Calculated properties

SrHgGeSe4 [Ama2], (100) surface, ending in half a plane of Sr over Se; r²SCAN+rVV10; surface energy γ: 0.54 J/m²
Chevrel-phase LaMo6Se8, (01-12) facet, a half layer of Se termination above Mo; r2SCAN; surface energy γ: 0.56 J/m²
chromium(IV) fluoride [C2/c, no. 15], (1 0 0) facet, F termination above F and CrF; r²SCAN+U+rVV10; surface energy γ: 0.16 J/m²
NiAs-type RhBi [P63/mmc], (10-11) surface, ending in half a plane of Rh over Bi; r2SCAN; surface energy γ: 0.78 J/m²